Calculations on an O vacancy with added 2 F near the interface of Al2O3 on GaN(0001) (a-Al2O3/GaN(0001) Ga-face, interface 1, 0.8 Å into the a-Al2O3) with r²SCAN (remark: one site in one model; a lower structure may be missing; not checked against measurements) yield a binding energy (positive if bound) relative to 2 separate atoms of interstitial F 5.2 Å into the amorphous Al2O3 (Fermi level at the VBM of GaN) of 2.12 eV and a binding energy (positive if bound) relative to 2 separate atoms of interstitial F 5.2 Å into the amorphous Al2O3 (Fermi level at mid-gap of GaN) of 2.12 eV.
Calculations on an O vacancy with added 2 F near the interface of Al2O3 on Al0.25Ga0.75N(0001) (a-Al2O3/Al0.25Ga0.75N(000-1) N-face, interface 2, 1.1 Å into the a-Al2O3) with r²SCAN (remark: one site in one model; a nearby site is lower; a lower state of another sort isn't counted; a lower structure may be missing; not checked against measurements) yield a binding energy (positive if bound) relative to 2 separate atoms of interstitial F 5.2 Å into the amorphous Al2O3 (Fermi level at the VBM of Al0.25Ga0.75N) of 3.55 eV.